GGA-PBEsol predicts that AlInCr2O8 (P-3m1, #164) has a second-order elastic constant C13 of 23.49 GPa, a second-order elastic constant C33 of 36.37 GPa, a second-order elastic constant C44 of 21.67 GPa, a Poisson's ratio (Voigt–Reuss–Hill average) of 0.331, a polycrystalline longitudinal sound velocity of 4.477 km s⁻¹ and a S-wave velocity of the polycrystalline material of 2.249 km s⁻¹.

GGA-PBEsol predicts that MgAu2CoC (P4/mmm, #123) (lattice parameters set to MgRh2CoC values) has a second-order elastic constant C13 of 186.6 GPa, a second-order elastic constant C33 of 352.6 GPa, a second-order elastic constant C44 of 41.27 GPa, a largest local spin magnetic moment μ_spin of 0.797 Bohr magnetons, a Poisson's ratio (Voigt–Reuss–Hill average) of 0.391 and a polycrystalline longitudinal sound velocity of 5.343 km s⁻¹.

r2SCAN+D3(BJ) predicts that Ga2TeSe (P3m1, #156) has a second-order elastic constant C13 of 9.76 GPa, a second-order elastic constant C33 of 35.60 GPa, a second-order elastic constant C44 of 9.99 GPa and a Poisson's ratio (Voigt–Reuss–Hill average) of 0.237.

optB88-vdW gives K2TeI6 (R-3) a second-order elastic constant C13 of 10.74 GPa, a second-order elastic constant C33 of 16.18 GPa, a second-order elastic constant C44 of 7.06 GPa and a Poisson's ratio (Voigt–Reuss–Hill average) of 0.348.

GGA-PBEsol predicts that Ce3ZnN (P4/mmm, #123) (lattice parameters set to La3ZnN values) has a second-order elastic constant C13 of 24.75 GPa, a second-order elastic constant C33 of 38.61 GPa, a second-order elastic constant C44 of 39.01 GPa, a largest local spin magnetic moment μ_spin of 0.257 Bohr magnetons, a Poisson's ratio (Voigt–Reuss–Hill average) of 0.194 and a polycrystalline longitudinal sound velocity of 3.051 km s⁻¹.

GGA-PBEsol gives Ba2NiO3F (P4/nmm, #129) a second-order elastic constant C13 of 61.62 GPa, a second-order elastic constant C33 of 137.2 GPa, a second-order elastic constant C44 of 33.42 GPa, a largest local spin magnetic moment μ_spin of 0.622 Bohr magnetons, a Poisson's ratio (Voigt–Reuss–Hill average) of 0.307 and a polycrystalline longitudinal sound velocity of 4.920 km s⁻¹.

LDA gives RbLiHgSe2 (I-4m2, #119) a second-order elastic constant C13 of 24.71 GPa, a second-order elastic constant C33 of 52.74 GPa, a second-order elastic constant C44 of 16.70 GPa, a Poisson's ratio (Voigt–Reuss–Hill average) of 0.288, a polycrystalline longitudinal sound velocity of 3.159 km s⁻¹ and a S-wave velocity of the polycrystalline material of 1.725 km s⁻¹.

GGA-PBEsol predicts that MgZnSeTe (R3m, #160) has a second-order elastic constant C13 of 31.18 GPa, a second-order elastic constant C33 of 89.51 GPa, a second-order elastic constant C44 of 14.19 GPa, a Poisson's ratio (Voigt–Reuss–Hill average) of 0.333, a polycrystalline longitudinal sound velocity of 3.928 km s⁻¹ and a S-wave velocity of the polycrystalline material of 1.965 km s⁻¹.

LDA predicts that SnSbAs2 (R3m, #160) has a second-order elastic constant C13 of 26.90 GPa, a second-order elastic constant C33 of 56.55 GPa, a second-order elastic constant C44 of 2.01 GPa and a Poisson's ratio (Voigt–Reuss–Hill average) of 0.403.

GGA-PBEsol gives Ir2CoAl3 (P4/mmm, #123) a second-order elastic constant C13 of 152.4 GPa, a second-order elastic constant C33 of 386.1 GPa, a second-order elastic constant C44 of 141.4 GPa, a largest local spin magnetic moment μ_spin of 0.316 Bohr magnetons, a Poisson's ratio (Voigt–Reuss–Hill average) of 0.260 and a polycrystalline longitudinal sound velocity of 5.939 km s⁻¹.

rVV10 gives TiReS3Se (R3m, #160) a second-order elastic constant C13 of 11.94 GPa, a second-order elastic constant C33 of 68.11 GPa, a second-order elastic constant C44 of 16.47 GPa, a largest local spin magnetic moment μ_spin of 0.250 Bohr magnetons and a Poisson's ratio (Voigt–Reuss–Hill average) of 0.309.

HSE predicts that EuMgAl3 (I-4m2) has a second-order elastic constant C13 of 28.09 GPa, a second-order elastic constant C33 of 115.1 GPa, a second-order elastic constant C44 of 49.16 GPa, a largest local spin magnetic moment μ_spin of 7.004 Bohr magnetons, a Poisson's ratio (Voigt–Reuss–Hill average) of 0.185 and a polycrystalline longitudinal sound velocity of 5.330 km s⁻¹.

rev-vdW-DF2 predicts that InSbSSe2 (P3m1) has a second-order elastic constant C13 of 17.85 GPa, a second-order elastic constant C33 of 42.66 GPa, a second-order elastic constant C44 of 9.92 GPa, a median energy of optical excitations of 2.857 eV and a Poisson's ratio (Voigt–Reuss–Hill average) of 0.312.

GGA-PBEsol gives CuLi2IrH6 (P-3m1, #164) a second-order elastic constant C13 of 0.67 GPa, a second-order elastic constant C33 of 230.0 GPa, a second-order elastic constant C44 of 0.83 GPa and a Poisson's ratio (Voigt–Reuss–Hill average) of 0.327.

r²SCAN predicts that LaSH (P-6m2, #187) has a second-order elastic constant C13 of 33.26 GPa, a second-order elastic constant C33 of 172.3 GPa, a second-order elastic constant C44 of 43.51 GPa, a Poisson's ratio (Voigt–Reuss–Hill average) of 0.236, a polycrystalline longitudinal sound velocity of 5.453 km s⁻¹ and a S-wave velocity of the polycrystalline material of 3.206 km s⁻¹.

HSE predicts that NbCu2 (I4/mmm, #139) (lattice parameters set to MoCu2 values) has a second-order elastic constant C13 of 157.6 GPa, a second-order elastic constant C33 of 257.7 GPa, a second-order elastic constant C44 of 110.9 GPa, a Poisson's ratio (Voigt–Reuss–Hill average) of 0.395, a polycrystalline longitudinal sound velocity of 5.296 km s⁻¹ and a S-wave velocity of the polycrystalline material of 2.209 km s⁻¹.